Formula & Space group & Method & Remark & Result \\
\hline
TaZrTi2O8 & No. 35 & WC & doubtful: it includes the strain energy of another functional's geometry & formation energy per atom -3.11 eV per atom \\
PbCdS2 & Cm & DFT-LDA & - & volume 22.2 Å³ per atom \\